Relaxed structures from a DFT study of Ba on Sn's site in Zn2SnO4 (P4122)

They can include metastable forms and reference structures, such as a clean host or a free molecule. Learned potentials proposed many of the starting structures, and made any amorphous part.

A periodic cell (BaO64Sn15Zn32, charge +2), relaxed in DD-RSH-CAM with forces of up to 0.14 eV/Å left:
112
Lattice="6.133 6.133 -8.6148 6.133 -6.133 -8.6148 -6.133 6.133 -8.6148" pbc="T T T"
Zn 4.719 6.143 -23.681
O 4.467 3.204 -21.662
O 4.499 6.029 -21.601
O 7.724 3.163 -21.462
Zn 6.069 4.756 -21.502
Zn 4.596 7.638 -20.509
O 6.204 4.535 -19.453
O 2.935 4.551 -19.546
Sn 7.549 3.051 -19.41
O 6.174 1.561 -19.312
O 9.048 1.606 -19.29
O 2.934 7.747 -19.301
Zn 4.574 4.454 -18.285
O 7.76 2.979 -17.355
O 1.691 3.308 -17.427
O 7.718 0.15 -17.314
Ba 3.239 0.517 -17.318
O 1.521 6.23 -17.311
Sn 3.058 7.467 -17.271
O 1.626 9.019 -17.323
O 10.678 0.099 -17.19
Sn 9.185 1.487 -17.229
O 4.541 6.138 -17.183
Zn 6.267 1.59 -17.109
O 4.68 2.827 -17.14
O 1.43 2.056 -16.836
Zn 1.526 4.723 -16.053
Zn 1.446 9.965 -15.683
O 9.317 1.605 -15.187
Sn 4.604 3.085 -15.153
O 3.125 7.724 -15.205
O 6.124 1.681 -15.068
O 6.013 4.554 -15.087
Zn -1.404 6.126 -15.09
Zn 4.749 6.119 -15.081
O -0.066 7.766 -15.142
Sn -1.521 9.178 -15.072
Sn -1.443 3.051 -15.026
O -0.102 4.564 -14.995
O 3.189 4.583 -14.955
O -0.151 10.655 -14.987
O -0.185 1.532 -14.917
O 3.336 1.526 -14.913
Zn 4.835 0.286 -14.678
Zn 1.567 1.554 -14.024
Zn 7.733 1.595 -13.957
Zn 1.514 7.595 -13.941
O 4.574 -2.885 -13.095
Zn 6.15 4.63 -13.061
Sn 9.143 -1.429 -12.97
O -1.604 3.22 -12.972
O 4.603 3.25 -13.021
O -1.557 6.054 -12.992
O 4.59 6.062 -12.977
O 7.621 -2.865 -12.911
Sn 3.029 -1.459 -12.902
O 1.556 -0.118 -12.86
O 7.633 -0.09 -12.903
Sn -3.036 4.708 -12.931
Zn 0.03 4.725 -12.937
Sn 3.112 4.688 -12.898
O 4.579 -0.15 -12.831
O 1.641 3.211 -12.832
O 7.744 3.253 -12.779
O 1.6 6.023 -12.833
Zn 6.083 -1.451 -12.733
Zn -1.599 7.7 -11.883
Zn 4.496 7.711 -11.909
Zn 4.598 1.62 -11.83
O 2.924 -1.63 -10.877
O 0.157 4.516 -10.857
O 2.979 4.523 -10.857
O -3.395 7.64 -10.949
O 6.14 -4.447 -10.774
Sn 7.638 -3.047 -10.826
O 6.237 -1.573 -10.769
Zn 1.374 -0.024 -10.773
Zn 7.506 0.034 -10.796
Sn 1.519 3.027 -10.816
O -3.113 4.557 -10.831
Zn 1.376 6.143 -10.757
O 0.079 1.6 -10.727
O 2.954 1.555 -10.686
O 6.238 1.656 -10.726
Sn 7.615 3.129 -10.74
O 6.337 4.69 -10.712
Zn -1.42 4.019 -9.975
Zn 4.573 -1.536 -9.689
Zn 4.618 4.581 -9.698
Zn 5.865 -4.639 -8.796
O 1.619 2.917 -8.766
O 1.578 0.084 -8.683
Zn 6.099 1.401 -8.653
O 4.554 0.09 -8.562
Zn -0.008 1.326 -8.636
Sn 3.068 1.435 -8.639
O 4.521 -3.177 -8.489
O -1.617 2.782 -8.542
O 4.538 2.932 -8.516
O -0.913 5.41 -7.829
Zn 1.696 4.599 -7.73
Zn 1.552 -1.532 -7.525
O -0.18 4.602 -6.876
O 3.182 1.576 -6.59
O -0.13 1.623 -6.542
Sn -1.541 3.034 -6.512
O 3.217 -1.609 -6.357
O 3.172 4.551 -6.405
O -3.01 4.474 -6.347
Zn 1.526 1.591 -5.463
O 1.55 -0.129 -4.463
Zn 1.189 0.196 -2.594

A periodic cell (BaO64Sn15Zn32, charge -1, net moment 1 μB), relaxed in HSE06 with forces of up to 0.20 eV/Å left:
112
Lattice="6.133 6.133 -8.6148 6.133 -6.133 -8.6148 -6.133 6.133 -8.6148" pbc="T T T"
Zn 4.759 6.144 -23.707
O 6.022 4.548 -23.593
O 4.531 3.226 -21.638
O 4.543 6.076 -21.593
O 7.7 3.207 -21.459
Zn 6.109 4.766 -21.529
O 2.938 4.553 -19.474
O 6.204 4.581 -19.45
Sn 7.555 3.078 -19.402
O 6.165 1.594 -19.331
O 9.026 1.595 -19.302
O 2.95 7.725 -19.283
Zn 4.592 4.557 -18.28
O 1.446 2.949 -17.357
O 7.71 0.116 -17.275
Ba 3.136 1.004 -17.292
O 7.761 2.977 -17.336
O 1.562 6.188 -17.283
O 1.579 9.011 -17.328
O 10.638 0.081 -17.167
Sn 9.21 1.471 -17.24
Zn 6.213 1.552 -17.166
O 4.568 6.205 -17.171
Sn 3.057 7.533 -17.228
O 4.773 3.018 -17.092
Zn 1.541 4.521 -16.2
Zn 1.437 10.641 -16.17
O 9.356 1.599 -15.17
O 3.185 7.743 -15.179
O -0.051 1.578 -15.099
O 6.126 1.628 -15.082
Sn -1.425 3.068 -15.071
Sn 4.679 3.097 -15.078
Zn -1.389 6.127 -15.088
Zn 4.757 6.16 -15.069
O -0.094 7.715 -15.13
Sn -1.474 9.203 -15.068
O 6.054 -1.55 -14.999
O 9.316 -1.574 -14.982
O 3.167 -1.542 -15.017
O -0.069 4.567 -15.029
O 3.183 4.567 -14.986
O 6.067 4.595 -15.002
O 3.361 1.558 -14.863
Zn 4.861 0.107 -14.842
Zn 1.606 1.572 -13.986
Zn 7.748 1.571 -13.971
Zn 1.539 7.691 -14.01
O 4.499 -2.913 -13.049
O -1.572 3.211 -13.01
O 4.575 3.262 -12.992
Zn 6.118 4.723 -12.953
Zn 0.023 4.754 -12.954
O -1.557 6.055 -12.992
O 4.54 6.097 -12.995
O 7.662 -2.865 -12.866
Sn 3.038 -1.429 -12.935
Zn 6.136 -1.429 -12.879
Sn 9.183 -1.427 -12.918
O 1.557 -0.065 -12.857
O 4.577 -0.109 -12.855
O 7.705 -0.052 -12.861
Sn -3.058 4.707 -12.923
Sn 3.07 4.718 -12.922
O 1.572 6.083 -12.868
O 1.603 3.222 -12.83
O 7.774 3.197 -12.812
Zn -1.543 1.555 -11.854
Zn 4.596 1.602 -11.852
Zn -1.603 7.707 -11.89
Zn 4.52 7.717 -11.881
O -3.359 7.693 -11.038
O 2.918 -1.587 -10.871
O 0.117 4.548 -10.875
O 6.166 4.498 -10.912
O 2.945 4.571 -10.858
O 6.116 -4.513 -10.77
Sn 7.572 -3.08 -10.765
O 6.202 -1.566 -10.822
Zn 1.387 0.005 -10.765
Zn 7.51 -0.008 -10.769
Sn 1.49 3.071 -10.78
Sn 7.586 3.073 -10.765
O -3.159 4.545 -10.846
Zn 1.358 6.158 -10.753
O 0.087 1.6 -10.717
O 2.947 1.59 -10.674
O 6.219 1.577 -10.72
Zn -1.48 4.354 -9.819
Zn 4.582 -1.555 -9.706
Zn 4.623 4.614 -9.687
O -5.014 5.913 -8.819
O 1.572 0.089 -8.664
O 1.587 2.956 -8.713
Zn 6.137 -4.729 -8.629
O 4.547 0.081 -8.57
Zn 0.003 1.389 -8.606
Zn 6.127 1.378 -8.622
Sn 3.062 1.456 -8.613
O 4.541 -3.184 -8.516
O -1.586 2.883 -8.531
O 4.544 2.942 -8.516
O -1.056 5.842 -8.487
Zn 1.546 -1.533 -7.517
Zn 1.549 4.617 -7.537
O 3.182 1.591 -6.553
O -0.087 1.621 -6.511
Sn -1.47 3.11 -6.485
O 3.212 -1.583 -6.369
Zn 1.531 1.58 -5.348
O 1.544 -0.109 -4.317
Zn 1.223 0.037 -2.24

A periodic cell (BaO64Sn15Zn32, charge -1, net moment 1 μB), relaxed in HSE06:
112
Lattice="6.133 6.133 -8.6148 6.133 -6.133 -8.6148 -6.133 6.133 -8.6148" pbc="T T T"
Zn 4.772 6.157 -23.705
O 6.015 4.549 -23.584
O 4.529 3.222 -21.629
O 4.56 6.081 -21.59
Zn 6.11 4.752 -21.504
O 7.707 3.211 -21.449
O 2.95 4.563 -19.47
O 6.185 1.578 -19.359
Sn 7.558 3.068 -19.388
O 6.205 4.568 -19.43
O 9.044 1.601 -19.29
O 2.947 7.743 -19.28
Zn 4.593 4.523 -18.259
O 1.355 3.022 -17.367
O 7.762 0.081 -17.293
O 7.729 2.95 -17.329
O 1.564 6.207 -17.288
O 1.586 9.015 -17.312
O 10.691 0.116 -17.182
Ba 2.991 1.008 -17.171
Zn 6.129 1.406 -17.217
Sn 9.189 1.47 -17.22
O 4.573 6.19 -17.175
Sn 3.076 7.534 -17.23
O 4.693 2.954 -17.1
Zn 1.541 4.559 -16.178
Zn 7.685 4.58 -16.138
Zn 1.475 10.484 -16.026
O 9.372 1.597 -15.156
O 3.183 7.725 -15.174
O -0.033 1.592 -15.128
O 6.152 1.62 -15.074
Sn -1.42 3.078 -15.057
Sn 4.697 3.055 -15.078
Zn -1.388 6.138 -15.08
Zn 4.756 6.126 -15.075
O -0.087 7.731 -15.127
Sn -1.488 9.204 -15.063
O 9.319 -1.565 -14.983
Zn 4.915 0.036 -14.988
O -0.072 4.582 -15.009
O 3.196 4.552 -14.985
O 6.065 4.571 -15.022
O 3.36 1.56 -14.803
Zn 1.603 1.575 -13.954
Zn 7.746 1.582 -13.963
Zn 1.543 7.687 -13.991
O 4.49 -2.937 -13.033
O -1.57 3.206 -13.001
O 4.605 3.269 -12.978
Zn 6.132 4.703 -12.965
O -1.556 6.067 -12.987
O 4.563 6.081 -12.983
O 7.69 -2.874 -12.851
Sn 3.058 -1.424 -12.927
Zn 6.146 -1.414 -12.889
Sn 9.193 -1.417 -12.919
O 1.556 -0.078 -12.853
O 4.592 -0.11 -12.912
Sn -3.038 4.706 -12.906
Sn 3.083 4.705 -12.927
Zn 0.025 4.765 -12.931
O 1.591 6.076 -12.866
O 7.722 -0.039 -12.849
O 1.602 3.225 -12.821
O 7.767 3.219 -12.796
Zn 4.602 1.581 -11.883
Zn -1.605 7.705 -11.858
Zn 4.518 7.704 -11.874
Zn -1.54 1.558 -11.834
O -3.361 7.689 -10.983
O 2.922 -1.582 -10.863
O 0.113 4.548 -10.867
O 2.952 4.559 -10.862
O 6.138 -4.508 -10.762
Sn 7.586 -3.039 -10.764
O 6.2 -1.539 -10.84
Zn 1.39 -0.005 -10.757
Zn 7.509 0.025 -10.775
Sn 1.475 3.069 -10.775
O -3.167 4.589 -10.826
O 6.211 4.582 -10.843
Zn 1.377 6.144 -10.752
O 0.094 1.581 -10.715
O 2.953 1.593 -10.679
O 6.221 1.618 -10.719
Sn 7.602 3.11 -10.744
Zn 4.586 -1.532 -9.713
Zn -1.435 4.506 -9.679
Zn 4.584 4.617 -9.692
Zn 6.05 -4.58 -8.679
O 1.585 0.081 -8.66
O 1.589 2.945 -8.713
O -5.087 5.838 -8.745
O 4.56 0.091 -8.566
Zn 0.006 1.381 -8.608
Zn 6.13 1.39 -8.623
Sn 3.069 1.458 -8.62
O 4.503 -3.155 -8.508
O -1.579 2.88 -8.518
O 4.545 2.957 -8.515
O -1.115 5.911 -8.413
Zn 1.51 4.616 -7.542
O 3.186 1.591 -6.558
O -0.086 1.577 -6.511
Sn -1.455 3.075 -6.467
O 3.215 -1.588 -6.357
O -2.975 4.547 -6.388
O -0.033 4.497 -6.315
Zn 1.537 1.601 -5.378
O 1.555 -0.109 -4.373
Zn 1.271 0.106 -2.387

A periodic cell (BaO64Sn15Zn32, charge -1, net moment 1 μB), relaxed in DD-RSH-CAM with forces of up to 0.16 eV/Å left:
112
Lattice="6.133 6.133 -8.6148 6.133 -6.133 -8.6148 -6.133 6.133 -8.6148" pbc="T T T"
Zn 4.757 6.158 -23.709
O 5.997 4.542 -23.594
O 4.519 3.222 -21.653
O 4.551 6.062 -21.594
Zn 6.109 4.742 -21.513
O 7.713 3.207 -21.443
O 2.946 4.553 -19.489
O 6.198 1.584 -19.368
Sn 7.564 3.066 -19.393
O 6.222 4.562 -19.44
O 9.044 1.609 -19.288
O 2.944 7.75 -19.276
Zn 4.604 4.536 -18.265
O 1.339 3.045 -17.397
O 7.772 0.099 -17.299
O 7.738 2.945 -17.344
O 1.568 6.228 -17.296
O 1.588 9.018 -17.331
O 10.693 0.129 -17.193
Ba 3.003 1.06 -17.201
Zn 6.141 1.415 -17.212
Sn 9.194 1.476 -17.232
O 4.563 6.211 -17.181
Sn 3.075 7.548 -17.234
O 4.72 2.977 -17.085
Zn 1.529 4.572 -16.185
Zn 7.674 4.584 -16.146
Zn 1.473 10.457 -16.008
O 9.372 1.603 -15.178
O 3.179 7.732 -15.191
O -0.055 1.601 -15.133
O 6.137 1.623 -15.072
Sn -1.434 3.08 -15.063
Sn 4.696 3.059 -15.075
Zn -1.403 6.137 -15.086
Zn 4.745 6.126 -15.079
O -0.105 7.737 -15.132
Sn -1.498 9.206 -15.075
O 9.317 -1.572 -14.978
Zn 4.903 0.036 -14.996
O 3.195 4.545 -14.979
O -0.093 4.577 -15.016
O 6.053 4.57 -15.019
O 3.359 1.572 -14.819
Zn 1.601 1.568 -13.957
Zn 7.742 1.575 -13.971
Zn 1.536 7.676 -13.993
O 4.485 -2.939 -13.046
O -1.582 3.206 -13.017
O 4.596 3.268 -12.99
Zn 6.129 4.69 -12.968
O -1.565 6.048 -12.995
O 4.551 6.064 -12.989
O 7.691 -2.871 -12.857
Sn 3.058 -1.437 -12.931
Zn 6.143 -1.427 -12.899
Sn 9.19 -1.427 -12.924
O 1.563 -0.096 -12.861
O 4.583 -0.127 -12.925
O 7.728 -0.053 -12.857
Sn -3.044 4.696 -12.914
Sn 3.082 4.694 -12.932
Zn 0.022 4.75 -12.936
O 1.591 6.055 -12.873
O 1.609 3.222 -12.818
O 7.772 3.214 -12.793
Zn 4.607 1.572 -11.889
Zn -1.603 7.701 -11.877
Zn 4.52 7.697 -11.882
Zn -1.537 1.551 -11.842
O -3.372 7.703 -11.009
O 2.919 -1.591 -10.88
O 6.206 -1.54 -10.852
O 0.131 4.538 -10.872
O 2.946 4.549 -10.88
O 6.148 -4.508 -10.771
Sn 7.581 -3.035 -10.784
Zn 1.4 -0.005 -10.765
Zn 7.518 0.021 -10.784
Sn 1.485 3.064 -10.783
Sn 7.609 3.11 -10.753
O -3.169 4.578 -10.845
O 6.225 4.578 -10.85
Zn 1.383 6.144 -10.757
O 0.108 1.587 -10.724
O 2.952 1.597 -10.675
O 6.238 1.621 -10.727
Zn 4.587 -1.525 -9.719
Zn -1.421 4.505 -9.678
Zn 4.581 4.618 -9.706
Zn 6.044 -4.554 -8.68
O 1.588 0.098 -8.667
O 1.593 2.945 -8.731
O -5.096 5.849 -8.723
O 4.552 0.109 -8.573
Zn 0.004 1.391 -8.616
Zn 6.128 1.402 -8.63
Sn 3.064 1.467 -8.629
O 4.495 -3.153 -8.503
O -1.585 2.878 -8.511
O 4.533 2.954 -8.513
O -1.122 5.924 -8.423
Zn 1.498 4.624 -7.55
O 3.185 1.599 -6.577
O -0.104 1.581 -6.516
Sn -1.463 3.071 -6.47
O 3.211 -1.596 -6.354
O -2.976 4.524 -6.376
O -0.054 4.492 -6.325
Zn 1.53 1.592 -5.389
O 1.559 -0.125 -4.38
Zn 1.272 0.104 -2.407

A periodic cell (BaO64Sn15Zn32, charge +4), relaxed in r2SCAN with forces of up to 0.31 eV/Å left:
112
Lattice="6.133 6.133 -8.6148 6.133 -6.133 -8.6148 -6.133 6.133 -8.6148" pbc="T T T"
Zn 4.659 6.121 -23.701
O 5.996 4.563 -23.6
O 4.449 3.207 -21.613
O 4.505 6.098 -21.65
O 7.712 3.17 -21.48
Zn 6.062 4.791 -21.517
Zn 4.594 7.671 -20.481
O 2.952 4.586 -19.506
O 6.183 4.564 -19.488
Sn 1.573 3.053 -19.4
Sn 7.531 3.057 -19.4
O 6.148 1.533 -19.315
O 9.061 1.597 -19.317
O 2.923 7.692 -19.346
Zn 4.605 4.496 -18.303
O 7.672 0.128 -17.343
O 7.697 2.957 -17.34
O 1.846 3.377 -17.29
O 1.51 6.25 -17.304
Sn 3.09 7.476 -17.291
O 1.685 9.076 -17.326
O 10.689 0.088 -17.175
Zn 6.087 1.463 -17.248
Sn 9.151 1.487 -17.234
O 4.592 2.832 -17.247
O 4.576 6.124 -17.175
Ba 2.634 -0.063 -17.12
O 1.528 2.271 -16.553
Zn 1.542 4.904 -15.939
Zn 1.382 9.647 -15.502
O 6.103 1.636 -15.189
O 9.311 1.586 -15.165
Sn 4.593 3.091 -15.243
O 3.142 7.721 -15.185
O -0.133 1.491 -15.124
O 6.033 4.55 -15.116
Zn -1.4 6.154 -15.075
Zn 4.808 6.152 -15.077
O 0.045 7.848 -15.144
O 9.274 -1.553 -15.037
O 3.312 1.449 -15.046
Sn -1.466 3.075 -15.044
O -0.087 4.585 -14.986
O 3.209 4.624 -14.965
Sn -1.523 9.191 -15.047
Zn 4.862 0.246 -14.706
Zn 1.585 1.565 -14.008
Zn 7.69 1.6 -13.996
Zn 1.578 7.577 -13.88
O 4.616 -2.87 -13.066
O 4.63 3.204 -13.08
Zn 6.177 4.617 -13.095
Sn 9.132 -1.396 -12.956
O -1.559 3.205 -12.994
O -1.53 6.101 -12.991
O 4.662 6.087 -12.958
O 7.623 -2.891 -12.879
Sn 3.025 -1.439 -12.897
O 1.542 -0.072 -12.887
O 7.574 -0.084 -12.932
O 1.66 3.195 -12.885
Sn -3.018 4.724 -12.917
Zn 0.038 4.737 -12.938
Sn 3.167 4.69 -12.892
O 4.592 -0.12 -12.843
O 7.736 3.247 -12.823
O 1.623 6.015 -12.823
Zn 6.075 -1.459 -12.666
Zn 4.528 7.721 -11.876
Zn 4.605 1.634 -11.837
Zn -1.654 7.688 -11.795
O 2.93 -1.609 -10.853
O 0.177 4.534 -10.905
Zn 1.373 -0.022 -10.77
Zn 7.499 0.034 -10.788
Sn 1.521 3.008 -10.835
Sn 7.62 3.11 -10.763
O -3.079 4.543 -10.828
O 3.009 4.514 -10.843
Zn 1.409 6.133 -10.777
O -3.387 7.541 -10.771
O 6.266 -1.607 -10.689
O 2.972 1.524 -10.711
O 0.075 1.572 -10.743
O 6.217 1.64 -10.726
O 6.342 4.698 -10.681
O 6.153 -4.449 -10.623
Zn -1.359 4.154 -9.899
Zn 4.562 -1.527 -9.677
Zn 4.63 4.567 -9.684
O 1.601 2.915 -8.752
Zn 5.901 -4.624 -8.681
O 1.577 0.058 -8.686
Zn 6.096 1.415 -8.671
Zn 0.012 1.328 -8.649
Sn 3.076 1.42 -8.642
O -1.571 2.787 -8.566
O 4.531 -3.164 -8.503
O 4.588 0.07 -8.532
O 4.563 2.93 -8.516
O -1.029 5.486 -8.196
Zn 1.687 4.597 -7.759
Zn 1.561 -1.545 -7.544
O -0.308 4.792 -7.066
O 3.206 1.554 -6.562
O -0.069 1.657 -6.546
Sn -1.51 3.053 -6.517
O 3.208 -1.579 -6.375
O -3.039 4.463 -6.362
Zn 1.551 1.601 -5.458
O 1.55 -0.104 -4.465
Zn 1.149 0.196 -2.604

A periodic cell (BaO64Sn15Zn32, charge -2), relaxed in r2SCAN with forces of up to 0.17 eV/Å left:
112
Lattice="6.133 6.133 -8.6148 6.133 -6.133 -8.6148 -6.133 6.133 -8.6148" pbc="T T T"
Zn 4.761 6.151 -23.71
O 6.032 4.559 -23.59
O 4.542 3.232 -21.63
O 4.556 6.094 -21.595
O 7.691 3.214 -21.465
Zn 6.119 4.772 -21.533
O 2.938 4.568 -19.457
O 6.191 4.591 -19.457
O 6.165 1.576 -19.359
Sn 7.542 3.078 -19.394
O 9.031 1.601 -19.313
O 2.946 7.716 -19.298
Zn 4.59 4.538 -18.278
O 1.339 3.009 -17.357
O 7.754 0.086 -17.302
O 7.735 2.964 -17.329
O 1.554 6.186 -17.286
O 1.572 9.001 -17.314
O 10.64 0.086 -17.163
Ba 3.058 1.03 -17.235
Zn 6.138 1.395 -17.208
Sn 9.198 1.478 -17.232
O 4.577 6.185 -17.179
Sn 3.066 7.529 -17.233
O 4.79 3.008 -17.108
Zn 1.541 4.539 -16.187
Zn 1.458 10.635 -16.166
Zn 7.687 4.575 -16.138
O 9.367 1.601 -15.151
O 3.187 7.716 -15.169
O -0.032 1.576 -15.108
O 6.157 1.614 -15.078
Sn -1.409 3.078 -15.071
Sn 4.707 3.07 -15.085
Zn -1.394 6.14 -15.08
Zn 4.758 6.135 -15.084
O -0.084 7.716 -15.13
Sn -1.474 9.211 -15.074
O 9.312 -1.561 -14.992
Zn 4.893 0.035 -14.998
O -0.059 4.592 -15.007
O 3.193 4.568 -15.009
O 6.086 4.591 -15.005
O 6.116 -1.631 -14.917
O 3.363 1.564 -14.811
Zn 1.605 1.588 -13.984
Zn 7.751 1.585 -13.962
Zn 1.545 7.7 -14.006
O 4.484 -2.928 -13.039
O -1.559 3.214 -13
O 4.591 3.261 -12.988
Zn 6.125 4.729 -12.963
O -1.551 6.084 -12.99
O 4.554 6.103 -13.004
O 7.674 -2.87 -12.861
Sn 3.045 -1.414 -12.949
Zn 6.138 -1.405 -12.888
Sn 9.186 -1.416 -12.914
O 4.59 -0.098 -12.917
O 1.55 -0.049 -12.86
Sn -3.046 4.719 -12.903
Sn 3.081 4.715 -12.938
Zn 0.014 4.772 -12.931
O 1.577 6.093 -12.87
O 7.71 -0.03 -12.848
O 1.59 3.232 -12.834
O 7.779 3.206 -12.812
Zn 4.6 1.584 -11.89
Zn -1.606 7.721 -11.866
Zn 4.513 7.718 -11.89
Zn -1.543 1.568 -11.844
O -3.363 7.696 -11.038
O 2.917 -1.571 -10.868
O 6.149 4.502 -10.935
O 0.1 4.559 -10.874
O 2.953 4.572 -10.859
O 6.107 -4.521 -10.775
Sn 7.558 -3.066 -10.763
O 6.178 -1.544 -10.846
Zn 1.393 0.006 -10.77
Zn 7.505 0.002 -10.767
Sn 1.472 3.077 -10.775
Sn 7.585 3.087 -10.755
O -3.154 4.561 -10.82
Zn 1.372 6.151 -10.756
O 0.083 1.582 -10.719
O 2.951 1.587 -10.689
O 6.204 1.579 -10.721
Zn 4.578 -1.558 -9.712
Zn -1.46 4.502 -9.686
Zn 4.632 4.627 -9.689
O -5.084 5.854 -8.841
O 1.575 0.068 -8.668
O 1.579 2.947 -8.704
Zn 6.122 -4.738 -8.647
O 4.557 0.068 -8.567
Zn 0.005 1.374 -8.613
Zn 6.127 1.377 -8.62
Sn 3.066 1.451 -8.617
O 4.529 -3.17 -8.522
O -1.573 2.868 -8.537
O 4.553 2.947 -8.531
O -1.054 5.855 -8.396
Zn 1.502 4.625 -7.547
O -0.073 1.58 -6.513
O 3.181 1.587 -6.545
Sn -1.454 3.087 -6.481
O 3.216 -1.572 -6.369
O -2.981 4.561 -6.417
Zn 1.532 1.587 -5.343
O 1.542 -0.097 -4.32
Zn 1.242 0.034 -2.239

A periodic cell (BaO64Sn15Zn32, charge +1, net moment 3 μB), relaxed in DD-RSH-CAM with forces of up to 0.14 eV/Å left:
112
Lattice="6.133 6.133 -8.6148 6.133 -6.133 -8.6148 -6.133 6.133 -8.6148" pbc="T T T"
Zn 4.739 6.14 -23.72
O 6.01 4.542 -23.592
O 4.517 3.223 -21.648
O 4.544 6.063 -21.601
O 7.727 3.212 -21.459
Zn 6.096 4.728 -21.512
Zn 4.582 7.677 -20.464
O 2.941 4.548 -19.485
Sn 7.577 3.077 -19.413
O 6.225 4.564 -19.444
O 6.189 1.601 -19.339
O 9.036 1.6 -19.294
O 2.944 7.752 -19.281
Zn 4.605 4.58 -18.296
O 1.394 2.986 -17.374
O 7.752 2.97 -17.352
O 7.698 0.119 -17.281
O 1.572 6.216 -17.296
O 1.601 9.023 -17.332
O 10.679 0.122 -17.2
Ba 3.046 1.141 -17.185
Sn 9.188 1.466 -17.241
Zn 6.218 1.566 -17.219
O 4.571 6.216 -17.171
Sn 3.07 7.541 -17.239
O 4.716 2.994 -17.072
Zn 1.513 4.571 -16.193
Zn 1.485 10.462 -16.009
O 9.345 1.606 -15.189
O 3.192 7.755 -15.196
O -0.089 1.594 -15.141
O 6.091 1.641 -15.105
Sn -1.459 3.084 -15.076
Sn 4.78 3.185 -15.094
Zn -1.389 6.142 -15.091
Zn 4.76 6.189 -15.065
O -0.094 7.733 -15.136
Sn -1.482 9.199 -15.07
O 9.334 -1.568 -14.977
O 3.2 -1.542 -15.009
O 3.207 4.525 -14.993
O -0.094 4.56 -15.024
O 6.11 4.641 -15.012
Zn 5.005 0.03 -14.874
O 3.296 1.568 -14.759
Zn 7.75 1.579 -13.964
Zn 1.54 7.675 -14.004
Zn 1.367 1.561 -13.845
O 4.515 -2.907 -13.061
O -1.591 3.206 -13.026
O 4.569 3.225 -13.049
Zn 0.014 4.757 -12.95
O -1.568 6.047 -12.991
O 4.553 6.059 -12.998
Zn 6.142 -1.459 -12.88
Sn 3.056 -1.433 -12.937
Sn 9.187 -1.43 -12.924
O 1.554 -0.099 -12.856
O 4.567 -0.087 -12.93
O 7.703 -0.065 -12.875
Sn -3.051 4.7 -12.934
Sn 3.073 4.698 -12.944
Zn 6.136 4.723 -12.941
O 1.588 6.053 -12.885
O 7.69 -2.881 -12.848
O 1.6 3.218 -12.819
O 7.749 3.226 -12.807
Zn -1.595 7.702 -11.892
Zn 4.523 7.705 -11.888
Zn 4.612 1.582 -11.83
O 2.927 -1.588 -10.895
O 0.131 4.549 -10.87
O -3.172 4.569 -10.86
O 2.952 4.551 -10.895
O 6.233 4.58 -10.85
O -3.344 7.683 -10.926
O 6.153 -4.504 -10.771
Sn 7.583 -3.04 -10.779
O 6.211 -1.548 -10.842
Zn 1.396 -0.001 -10.759
Zn 7.518 0.019 -10.783
Sn 1.493 3.075 -10.777
Sn 7.601 3.101 -10.758
Zn 1.374 6.159 -10.777
O 0.106 1.605 -10.738
O 2.954 1.604 -10.68
O 6.24 1.616 -10.721
Zn -1.481 4.334 -9.846
Zn 4.583 -1.522 -9.715
Zn 4.588 4.609 -9.707
Zn 6.029 -4.57 -8.693
O 1.593 0.117 -8.685
O 1.607 2.952 -8.733
O -5.015 5.884 -8.704
O 4.557 0.106 -8.575
Zn 0.012 1.399 -8.623
Zn 6.135 1.399 -8.624
Sn 3.08 1.472 -8.631
O 4.498 -3.167 -8.516
O -1.587 2.889 -8.527
O 4.545 2.957 -8.513
O -1.131 5.89 -8.495
Zn 1.592 -1.501 -7.553
Zn 1.582 4.597 -7.554
O 3.194 1.604 -6.582
O -0.089 1.618 -6.527
Sn -1.458 3.091 -6.488
O 3.215 -1.581 -6.363
O -0.048 4.533 -6.397
Zn 1.547 1.594 -5.404
O 1.569 -0.102 -4.36
Zn 1.271 0.108 -2.397
